Calculated properties

ordered W0.5Mo0.5N(11-20) surface [No. 156], slab thickness = 4.4 Å | GGA-PBEsol | density of states within about 0.2 eV of the Fermi energy: 0.485 states/eV per atom
ordered Co2Si0.5Ge0.5(0 1 0) surface [No. 11], slab thickness = 3.7 Å | GGA-PBEsol | density of states within about 0.2 eV of the Fermi energy: 1.322 states/eV per atom | spin polarization around the Fermi energy: -50.91 % | largest single-site spin moment (m_max): 1.369 Bohr magnetons
NbBiCl [P3m1], sheet, 1 layer | rev-vdW-DF2 | density of states within about 0.2 eV of the Fermi energy: 0.580 states/eV per atom
PtNiSi2 [Pmn21], (100) surface, 3.5 Å film | GGA-PBE | density of states within about 0.2 eV of the Fermi energy: 0.709 states/eV per atom
NaTl-type NaIn(0 0 1) surface, slab thickness = 9.3 Å | GGA-PBE | density of states within about 0.2 eV of the Fermi energy: 0.540 states/eV per atom
NiSi, slab cut parallel to the (010) plane, ~8 Å thick | GGA-PBE | density of states within about 0.2 eV of the Fermi energy: 0.295 states/eV per atom
RuCoNiSi6 [Imm2], (100) surface, 7.6 Å film | r²SCAN | density of states within about 0.2 eV of the Fermi energy: 0.455 states/eV per atom
PbSi3C3Sn [No. 156] | rev-vdW-DF2 (remark: doubtful: the k-mesh, or the interpolation on it, may be too coarse) | density of states within about 0.2 eV of the Fermi energy: 0.207 states/eV per atom
NiTeSe [No. 156] | GGA-PBE | density of states within about 0.2 eV of the Fermi energy: 0.479 states/eV per atom | Fermi-surface average of vF: 5.468 10⁵ m/s
HfNbN2(0 0 1) surface [No. 59], slab thickness = 10.5 Å | GGA-PBEsol | density of states within about 0.2 eV of the Fermi energy: 0.382 states/eV per atom
Co2HfSi2(1 0 0) surface [No. 139], slab thickness = 5.5 Å | GGA-PBE | density of states within about 0.2 eV of the Fermi energy: 1.050 states/eV per atom
Ni, slab cut parallel to the (0001) plane, ~10 Å thick | vdW-DF2 | density of states within about 0.2 eV of the Fermi energy: 1.951 states/eV per atom | spin polarization around the Fermi energy: -83.78 % | largest single-site spin moment (m_max): 0.656 Bohr magnetons
PdNiGeSi, slab cut parallel to the (010) plane, approximately 12 Å thick, indexed in the ordered unit cell, with Pt on the outermost Ge sites | r²SCAN | density of states within about 0.2 eV of the Fermi energy: 0.495 states/eV per atom
Pb2CGe(10-10) surface [No. 186], slab thickness = 3.6 Å | GGA-PBEsol | density of states within about 0.2 eV of the Fermi energy: 0.172 states/eV per atom
AuCu3-type YSn3 | GGA-PBEsol (remark: doubtful) | density of states within about 0.2 eV of the Fermi energy: 0.485 states/eV per atom
NiCu3(1 1 0) surface [No. 47], slab thickness = 6.1 Å | GGA-PBE (remark: doubtful) | density of states within about 0.2 eV of the Fermi energy: 0.491 states/eV per atom
PtCuAl3(11-20) surface [No. 156], slab thickness = 4.2 Å | GGA-PBE | density of states within about 0.2 eV of the Fermi energy: 0.401 states/eV per atom
IrPtSi2(0 1 0) surface [No. 26], slab thickness = 18.1 Å | optB88-vdW | density of states within about 0.2 eV of the Fermi energy: 0.172 states/eV per atom
NiCu2 [No. 71] | GGA-PBEsol (remark: doubtful) | density of states within about 0.2 eV of the Fermi energy: 0.558 states/eV per atom
ordered W0.5Mo0.5C(11-20) surface [No. 187], slab thickness = 4.3 Å | GGA-PBEsol | density of states within about 0.2 eV of the Fermi energy: 0.697 states/eV per atom
Si2CGe [No. 156] | GGA-PBEsol | density of states within about 0.2 eV of the Fermi energy: 0.189 states/eV per atom
1T-PtSe2 [P-3m1] | r²SCAN | density of states within about 0.2 eV of the Fermi energy: 0.195 states/eV per atom | Fermi-surface average of vF: 4.650 10⁵ m/s
HfNiGeSi(0 1 0) surface [No. 11], slab thickness = 5.5 Å | GGA-PBEsol | density of states within about 0.2 eV of the Fermi energy: 0.716 states/eV per atom
Pt2Si3(0001) surface [No. 194], slab thickness = 6.1 Å | revPBE+SOC | density of states within about 0.2 eV of the Fermi energy: 0.361 states/eV per atom
LaRhGe3 [I4mm], (100) surface, 8.8 Å film | r2SCAN+rVV10 | density of states within about 0.2 eV of the Fermi energy: 0.453 states/eV per atom
Ti2MoSi6(0 0 1) surface [No. 21], slab thickness = 19.4 Å | r²SCAN | density of states within about 0.2 eV of the Fermi energy: 0.485 states/eV per atom
rock-salt InN(0 0 1) surface [No. 225], slab thickness = 4.7 Å | RPBE (remark: doubtful) | density of states within about 0.2 eV of the Fermi energy: 0.133 states/eV per atom
Co [Fm-3m], (111) surface, 16.0 Å film | LDA (VWN) | density of states within about 0.2 eV of the Fermi energy: 1.059 states/eV per atom | spin polarization around the Fermi energy: -68.06 % | largest single-site spin moment (m_max): 1.703 Bohr magnetons
MoPtNi(1 0 0) surface [No. 44], slab thickness = 4.0 Å | GGA-PBEsol | density of states within about 0.2 eV of the Fermi energy: 1.236 states/eV per atom
Ag [Fm-3m], (001) surface, 10.4 Å film | GGA-PBEsol | density of states within about 0.2 eV of the Fermi energy: 0.260 states/eV per atom
AlSb [No. 166], free-standing 2D crystal, 1 layer thick | r2SCAN+D4 | density of states within about 0.2 eV of the Fermi energy: 0.439 states/eV per atom
VSe2 [No. 164], free-standing 2D crystal, number of layers: 2 | PBE+D3(BJ) (remark: not the ground state) | density of states within about 0.2 eV of the Fermi energy: 0.650 states/eV per atom | spin polarization around the Fermi energy: -7.12 % | largest single-site spin moment (m_max): 0.401 Bohr magnetons